Simulation summary

With r2SCAN, we obtain for the 99Ru Mössbauer effect in Ba$_{3}$Ga$_{4}$Ru$_{4}$ (No. 217) an isomer shift at Ru nuclei with respect to a metallic Ru absorber of -0.28 mm/s, a ruthenium nuclear quadrupole coupling e²Qq of -0.60 mm/s, an electric field gradient V$_{zz}$ at Ru of -7.77 ×10²¹ V/m² and an EFG asymmetry parameter η at the Ru site of 0.00.
Calculations on CuNaS$_{2}$Sr (No. 13) with r2SCAN yield a convex hull distance ΔE$_{hull}$ of 61 meV per atom, an E$_{coh}$ of 3.94 eV/atom and a crystal density of 3.37 g/cm³.
Calculations on Ga$_{2}$Ir$_{4}$La$_{3}$ (No. 12) with r2SCAN yield an average QTAIM atomic volume of La of 21.6 Å3, an average QTAIM atomic volume of Ir of 24.2 Å3 and an average QTAIM atomic volume of Ga of 15.9 Å3.
With r²SCAN+SOC, we obtain for H$_{6}$O$_{6}$Rb$_{2}$Sn (No. 148) a valence-band spin splitting of 0.00 meV, a coefficient α of the SOC-induced valence-band spin splitting of 0.00 eV Å, a conduction band spin-splitting energy of 0.00 meV and a conduction-band spin-splitting constant α of 0.00 eV Å.